PBEsol gives the (100) face of LaCoPO (lanthanum cobalt oxyphosphide) [P4/nmm] (slab thickness = 5.8 Å) a surface energy of 1.2 J/m^2. LDA gives the SnNi2Sb(001) surface [Pmmn] (slab thickness = 13.5 Å) (remark: doubtful: it includes the strain energy of another functional's geometry) a surface energy of 1.3 J/m^2. PET-OMAD-S (machine-learned potential) gives the ScYTe3(010) surface [P2_1/m] (slab thickness = 6.3 Å) a surface energy of 0.7 J/m^2. WC gives the SnZr3(111) surface [Pm-3m] (slab thickness = 15.3 Å) (remark: doubtful: it includes the strain energy of another functional's geometry) a surface energy of 1.5 J/m^2. PBEsol predicts that the AgPt3Ca4(10-10) surface [R-3m] (slab thickness = 4.3 Å) has a surface energy of 0.9 J/m^2. MS0 gives the SrBaPBr(11-20) surface [R3m] (slab thickness = 6.8 Å) (remark: doubtful: it includes the strain energy of another functional's geometry) a surface energy of 0.7 J/m^2. r2SCAN gives the Pd13Rh2(001) surface [P-1] (slab thickness = 7.6 Å) a surface energy of 2.1 J/m^2. r2SCAN predicts that the In5TiSc4(110) surface [P4/mmm] (slab thickness = 8.8 Å) has a surface energy of 1.1 J/m^2. optPBE-vdW gives the WC-type ruthenium monoboride(11-20) surface (slab thickness = 7.1 Å) a surface energy of 3.1 J/m^2. PBEsol gives the YPo(10-10) surface [Fm-3m] (slab thickness = 5.1 Å) a surface energy of 0.4 J/m^2. PBEsol predicts that the La4CaN4(101) surface [I4/m] (slab thickness = 8.9 Å) has a surface energy of 0.7 J/m^2. r2SCAN+SOC gives the Ag2AuBa4(110) surface [C2/m] (slab thickness = 13.8 Å) (remark: doubtful: it includes the strain energy of another functional's geometry) a surface energy of 0.5 J/m^2.